At the r2SCAN molecular dynamics level, the recoil ejection of H from the surface of initially bare Si(100), with buckled dimers (p(2×2)), then modified (added HCl: 5.1 per nm²) (kick along the outward normal to the H atom, which has 1 H-Si bond to the surface and lies 0.81 Å below the highest atom, 1.18 nm² cell at 0 K, one trajectory after a recoil of 3.906 eV) shows a greatest force pulling the H back of 2.94 eV/Å, a rise of the H at the greatest force of 0.71 Å, an angle of its flight from the normal (as the H comes clear) of 30 degrees, a kinetic energy of its lateral motion (as the H comes clear) of 0.04 eV, a kinetic energy of the slab (as the H comes clear) of 0.14 eV and a largest displacement in the slab (as the H comes clear) of 1.42 Å.
According to r2SCAN on HSE06 geometries, Zr on Al's site next to Zr on Al's site in wurtzite AlN [P63mc] (charge -1, spin 1/2, about Cs symmetry, nucleus: Zr with 5 N at 2.11 to 2.62 Å, part of the defect and with the most spin) (remark: hardly checked against measurements for such a metal; the orbital term is left out, and may be large; the isotropic part lacks core polarization; in a test radical the isotropic part was over 25% off the all-electron value) has an axial ⁹¹Zr hyperfine coupling b (A∥ = a + 2b) of 8.15 MHz.
At the optB88-vdW//rev-vdW-DF2 level, the dissociation of SiI<sub>2</sub>* into SiI* and I* on the Si-terminated NbSi<sub>2</sub>(10-12) surface precovered with 15.6 Si atoms/nm² (periodic surface cell of 1.53 square nanometres) (remark: the same calculation in rev-vdW-DF2 missed its lab check on clean surfaces' barriers; the surface itself rearranges; the layer rearranges into a lower form than its reference; an adsorbed state may be short-lived; the layer has a lower arrangement that the search missed; the layer is metastable) shows an activation barrier from the adsorbed reactant of 0.09 eV and a reverse activation barrier from the separately adsorbed products of 0.56 eV.
At the r2SCAN level, platinum dialuminide [Fm-3m] (fluorite structure, (001)[110] shear, other stress components relaxed) (remark: past the first instability in r2SCAN) shows a volume change (at 31.5% shear strain) of -2.6 %, a volume change (at 35% shear strain) of -3.0 %, a volume change (at 38.5% shear strain) of -3.4 %, a volume change (at 42% shear strain) of -3.4 % and a volume change (at 42.9% shear strain) of -3.6 %.
According to r2SCAN+rVV10, the etch step *RuCl + *Cl → RuCl2(g) (the Ru is an adatom, and takes Cl from the terrace) on RuAl(110) with 4.0 Cl per nm² on its terrace (in-plane supercell area: 1.00 nm2) (remark: its electronic state is in doubt; r2SCAN+rVV10's magnetism here may be an artefact; the open-shell product is less sure) has a zero-point correction to the reaction energy (to the separated products) of -0.05 eV.
According to B3LYP-D4/C-PCM, the third transition state (TS3) in the aqueous cleavage of the Si-O bond of SiF<sub>3</sub>-OSi(OH)<sub>3</sub>, a cluster model of SiO<sub>2</sub>, by F⁻ (2 further explicit waters, etchant at 1 mol/L, associative path; at this point: 2 H transfers) has a Si-O distance (bond to the leaving group) of 1.871 Å and a magnitude of the imaginary frequency of 488 cm-1.
According to r2SCAN+rVV10, a Cl atom (bonded to 3 Y of the surface) of reacted HCl (split into Cl (on Y) and H (on O)) on bare (111) surface of cubic bixbyite Y<sub>2</sub>O<sub>3</sub> (surface coverage 0.52 nm⁻²) (remark: other products may be lower) has a shortest bond length Cl-Y (to the surface) of 2.86 Å, a longest bond length Cl-Y (to the surface) of 3.02 Å and a height above the adsorbate-free surface's top heavy atom of 0.9 Å.
At the LC-ωPBE-D3(BJ)/SMD//B3LYP-D4 level, Ti-O bond scission by aqueous OH⁻ in TiF<sub>3</sub>-OSi(OH)<sub>3</sub> (a model cluster for Ti silicate) (3 extra explicit H2O, [etchant] = 1 M, hydrolysis pathway) (remark: this method missed its lab check; includes the metal's uptake of water; the metal may hold too few waters; forms with a further bridge, which can be much lower, were left out) shows a Gibbs energy of the reactant complex relative to the separated reactants (25 °C) of -90.4 kJ/mol, a Gibbs energy of the transition state relative to the separated reactants (Ti-O breaks, 25 °C) of -71.4 kJ/mol and a Gibbs energy of the product complex relative to the separated reactants (25 °C) of -83.7 kJ/mol.
At the r2SCAN level, cleavage through a sheet of Cd on Ru sites in the (0001) plane of Ru [P63/mmc] (3.95 Cd per nm² or 1 per 4 primitive cells of the plane, neutral cell, cut between atomic planes 2.13 Å apart) (remark: not checked against measurements; r2SCAN probably overstates the clean faces' magnetism) shows a relaxed work of separation (both faces together) of 4.26 J/m².
According to rev-vdW-DF2, PtSSe(S-Pt-Se)/SnS<sub>2</sub> in AbC CbA stacking, PtSSe on top and its atoms listed from the bottom (site letters run upward, cations lowercase and anions uppercase, layers constrained to equal in-plane lattice constants) (remark: not checked against measurements; sensitive to the choice of valence shells) has an energy relative to AbC AcB stacking of 83.62 meV per unit cell and an interlayer spacing between the facing atomic planes of 3.582 Å.
At the rev-vdW-DF2 level, an ordered monolayer of the alkyne C14H26 (R-C≡CH → RCC* + ½ H2, R = dodecyl) on bare Pt(111) substrate (Γ = 5 molecules nm⁻², 1/cell) (remark: this kind of calculation missed its lab check; such changes were mostly too negative) shows a change in work function on coating of -2.30 eV.
At the r2SCAN level, the S<sub>O</sub>-Vac<sub>Zn</sub> complex in zinc oxide (charge 0, Cs symmetry, local vibrational mode: the highest of 4 found about its light atoms, mainly a stretch of O-S) (remark: may lie within the host's longitudinal optical band) shows a share of the mode's kinetic energy (on an O 1.75 Å from the defect's S) of 0.45, a share of the mode's kinetic energy (on the defect's S) of 0.20, a share of the mode's kinetic energy (on a nearby O) of 0.09 and an angle of the motion from the c axis (for the defect's S) of 27 degrees.
According to r2SCAN, a Zn atom (bonded to 4 O; 3.65 Å from the defect) at an O vacancy holding one H (charge +1; as H on metal; the missing O was bonded to 1 In and 2 Zn; nearest metals Zn at 1.8 Å, In at 2.1 Å, Zn at 2.4 Å, Zn at 3.4 Å and Zn at 3.5 Å) in amorphous indium-zinc oxide (1:1 In:Zn) (remark: such values missed their lab check; a learned potential made the glass; the structure isn't a minimum in HSE06) has a quadrupole coupling C_Q of ⁶⁷Zn of -25.9 MHz and a field-gradient asymmetry η of 0.48.
According to DD-RSH-CAM, the point defect Mo<sub>i</sub> in B1 lead(II) sulfide (remark: a lower state may be missing; spin-orbit coupling matters here, and is left out; less sure for a partly filled d or f shell; a charge may not be stable; this method missed its lab check) has a transition level above valence band (+4/+3) of 0.22 eV, a transition level below conduction band (+4/+3) of 0.36 eV, a transition level above valence band (+3/+2) of 0.49 eV, a transition level below conduction band (+3/+2) of 0.09 eV, a transition level above valence band (+2/+1) of 0.58 eV and a transition level below conduction band (+2/+1) of 0.01 eV.
According to LAK on r2SCAN geometries, InSb:C (F-43m, N_C = 2.3×10²⁰ cm⁻³, 1.56% of Sb sites) (periodic impurity array (q = 0), undoped r2SCAN+rVV10 latt. params., w/o SOC) (remark: the same calculation in HSE06 missed its lab check) has a rise of the absorption edge (undoped host with as many holes in rigid bands) of 0.270 eV, an optical effective mass (undoped host with as many holes in rigid bands) of 0.371 m_e and a unscreened plasma energy (undoped host with as many holes in rigid bands) of 0.916 eV.
According to rev-vdW-DF2, the reaction Rh(MeCp)(chd)* → Rh(cyclo[CH2CHCHCHCHCH])(MeCp)* + H* on Rh(211) precovered with 11.2 H per nm² (1.78 nm² cell, chd: 1,3-cyclohexadiene) (remark: this method missed its lab check on clean surfaces' barriers; the barrier may be too low, as DFT didn't follow the whole path; DFT didn't follow the whole path) has an energy of the transition state relative to the gas-phase reactant of -2.15 eV.